Simulation summary

According to r2SCAN meta-GGA, rhombohedral SrAg₆F₈ (strontium silver fluoride) in R3̄, no. 148 (uniaxial strain ∥ [11̄00]: +3%, transverse dimensions constant) has an energy difference ΔE with respect to the unstrained lattice of 3.065 meV per atom and a uniaxial stress σ (positive in tension) of 2.064 GPa. At the rVV10 level, monoclinic Mo₃S₃Se₂Te in Cm, no. 8 (biaxial ε_∥ = -1.5%, (001) plane) shows an energy difference ΔE with respect to the unstrained lattice of 6.060 meV per atom and a mean in-plane stress σ_∥ (positive = tensile) of -3.171 GPa. According to MACE-MPA-0 (machine-learned potential), Cu2ZnGeTe4 in I-4 (-0.5% biaxial strain in the (001) plane) has an energy difference ΔE with respect to the unstrained lattice of 0.221 meV per atom and a mean in-plane stress σ_∥ (positive = tensile) of -0.248 GPa. At the GFN1-xTB (tight binding) level, hexagonal ordered Sn₀.₅Ge₀.₅ in P6̄m2, no. 187 (-0.75% [0001] uniaxial strain) shows an energy difference ΔE with respect to the unstrained lattice of 0.435 meV per atom and a uniaxial stress σ (positive in tension) of -0.661 GPa. According to DFT (PBEsol), orthorhombic Cu₂GeSSe₂ in Cmc2₁, no. 36 (biaxial ε_∥ = +2.4%, (010) plane) has an energy difference ΔE with respect to the unstrained lattice of 9.290 meV per atom and a mean in-plane stress σ_∥ (positive = tensile) of 3.019 GPa. At the LAK level, α′-Ag₃In (uniaxial strain ∥ [111]: +1%, transverse dimensions constant) (remark: doubtful: the k-mesh, or the interpolation on it, may be too coarse) shows an energy difference ΔE with respect to the unstrained lattice of 1.790 meV per atom and a uniaxial stress σ (positive in tension) of 0.879 GPa. According to PET-OMat-S (machine-learned potential), hexagonal TiCoGe (titanium cobalt germanide) in P6̄2m, no. 189 (-1.2% [112̄0] uniaxial strain) has an energy difference ΔE with respect to the unstrained lattice of 1.188 meV per atom and a uniaxial stress σ (positive in tension) of -2.248 GPa. According to MACE-MPA-0 (machine-learned potential), tetragonal Rb₂Sc₂F₄Br₃Cl in I4mm, no. 107 (biaxial ε_∥ = -4.5%, (001) plane) has an energy difference ΔE with respect to the unstrained lattice of 47.01 meV per atom and a mean in-plane stress σ_∥ (positive = tensile) of -7.249 GPa.